Simulation summary

crystal & space group & method & result \\
\hline
ZrNb2C2 & Immm & r²SCAN & Drude plasma frequency calculated with r2SCAN 4.10 eV; 300 K resistivity of 8-nm-wide square nanowires calculated with the r²SCAN functional 21.1 micro-ohm cm; phonon-limited resistivity at 77 K from the Ziman formula (r2SCAN) 1.69 micro-ohm cm; Drude mean free time of electrons at room temperature from the r2SCAN functional 16.5 fs; phonon-limited temperature coefficient of resistivity α (r2SCAN, 300 K) 0.443 % per K; resistivity anisotropy ρ_max/ρ_min (r2SCAN) 3.60 \\
LaIrGeSi2 & I4mm & the bands' velocities (r2SCAN, with PBEsol's spin-orbit correction) & Drude plasma frequency calculated with r2SCAN 3.52 eV \\